First-principles data

r²SCAN run on low-density a-InGaZnO4 (ρ = 5.24 g/cm³), In atom (bonded to 6 O; 3.83 Å from the defect) (the higher in shift of 2 such) at an O vacancy holding one H (charge +1; as H on metal; the missing O was bonded to 2 In and 1 Zn; nearest metals In at 2.0 Å, In at 2.1 Å, Zn at 2.2 Å, Zn at 3.1 Å and Ga at 3.2 Å) (remark: not checked against measurements; a learned potential made the glass; without the cell's charged background, about 0.2 eV higher per unit of positive charge; with the core hole its sign may differ) finished: initial-state chemical shift of the In 1s binding energy from its mean in the defect-free film = 0.15 eV, initial-state contribution to the In 1s binding energy shift, referenced to the same atom with no defect present = 0.29 eV